First-principles data

With r2SCAN, we obtain for the zirconium titanium antimonide ZrTi2Sb3 in No. 26 a main component Vzz of the EFG tensor at Zr of 2.48 ×10²¹ V/m², a quadrupole asymmetry parameter for zirconium of 0.87, a magnitude of the Zr quadrupole coupling constant of 10.6 MHz and a highest NQR transition frequency for Zr of 2.85 MHz.

With r2SCAN, we obtain for Ba5IrAg2 in C2/c a main component Vzz of the EFG tensor at Ag of 3.97 ×10²¹ V/m² and a quadrupole asymmetry parameter for silver of 0.64.

Calculations on the barium aluminum oxide BaAl4O7 in No. 62 with r2SCAN yield a main component Vzz of the EFG tensor at Ba of -9.27 ×10²¹ V/m², a quadrupole asymmetry parameter for barium of 0.35, a magnitude of the Ba quadrupole coupling constant of 52.9 MHz and a highest NQR transition frequency for Ba of 27.0 MHz.

With r2SCAN, we obtain for K2Mg(SeO3)2 in No. 166 a main component Vzz of the EFG tensor at K of -1.39 ×10²¹ V/m², a quadrupole asymmetry parameter for potassium of 0.00, a magnitude of the K quadrupole coupling constant of 2.03 MHz, a highest NQR transition frequency for K of 1.01 MHz, a main component Vzz of the EFG tensor at Mg of -0.30 ×10²¹ V/m² and a quadrupole asymmetry parameter for magnesium of 0.00.

With r2SCAN, we obtain for intermetallic SrCa2 in No. 129 a main component Vzz of the EFG tensor at Sr of -1.15 ×10²¹ V/m², a quadrupole asymmetry parameter for strontium of 0.00, a magnitude of the Sr quadrupole coupling constant of 8.48 MHz and a highest NQR transition frequency for Sr of 1.41 MHz.

With r²SCAN+rVV10, we obtain for Sr2SeS in No. 160 a main component Vzz of the EFG tensor at Se of 1.35 ×10²¹ V/m², a quadrupole asymmetry parameter for selenium of 0.00, a main component Vzz of the EFG tensor at S of -0.95 ×10²¹ V/m², a quadrupole asymmetry parameter for sulfur of 0.00, a magnitude of the S quadrupole coupling constant of 1.60 MHz and a highest NQR transition frequency for S of 0.801 MHz.

With r2SCAN, we obtain for SmPS4 in No. 142 a main component Vzz of the EFG tensor at P of 0.35 ×10²¹ V/m² and a quadrupole asymmetry parameter for phosphorus of 0.95.

Calculations on the copper cadmium manganese sulfide Cu2CdMnS4 in No. 121 with r2SCAN yield a main component Vzz of the EFG tensor at Mn of -1.91 ×10²¹ V/m², a quadrupole asymmetry parameter for manganese of 0.00, a magnitude of the Mn quadrupole coupling constant of 15.2 MHz, a highest NQR transition frequency for Mn of 4.56 MHz, a main component Vzz of the EFG tensor at S of -0.17 ×10²¹ V/m² and a quadrupole asymmetry parameter for sulfur of 0.09.